Simulation summary

| crystal | space group | case | theory | remark | result |
|---|---|---|---|---|---|
| uncovered (111) face of copper | - | surface Cu atom (bonded to 9 Cu, and to Cl and Mo of the adsorbate; 0.1 Å above the adsorbate-free surface's top heavy atom) beside intact adsorbed MoO2Cl2, adsorbed at an areal density of 1.14/nm² | r2SCAN on r2SCAN+rVV10 geometries | partly dissociated, with a bond stretched by over 18%; at best metastable, as a reacted form is lower | ground-state q_Bader(Cu) 0.09 e; final-state partial charge on Cu from Bader analysis, including the charge of the core hole 0.59 e |
| vanadium nitride | P-6m2, #187 | copper diffusion via vacancies, substituting for V, as a complex with a vacant V site | r²SCAN | a structure wasn't relaxed in its final electronic state | Bader atomic charge of copper in the transition-state configuration 0.59 e; local magnetic moment on Cu in the transition state 0.02 μB; relaxation volume at the saddle point 1.3 Å³; shortest Cu-N interatomic distance at the saddle point 1.97 Å; shortest Cu-V interatomic distance at the saddle point 2.32 Å |